r²SCAN run on LiBaPuS3 (Cmcm, #63) finished: a-axis hole mass m_h,a = 0.57 m_0, b-axis hole mass m_h,b = 3.5 m_0
r²SCAN+rVV10 run on Pb2HgCl4 (C2/m, #12) finished: m_h at 13° to the (100) plane normal = 0.23 m_0, m_h* (13° from c) = 0.94 m_0, b-axis hole mass m_h,b = 8.0 m_0